Computed values

Formula  Space group  Case  Functional  Remark  DOS near EF (about ±0.4 eV) [states/eV per atom]
YZn2Ga2  #139  substitutional lanthanum impurity at the yttrium site (LaY), 11.1% La substitution  HSE06  doubtful: differences from other cells or methods may come from unequal k-meshes, smearings or other settings  0.227
MgLaSb2  P4/nmm  neutral Sb vacancy (4-fold site), 32-atom cell  r2SCAN  -  0.433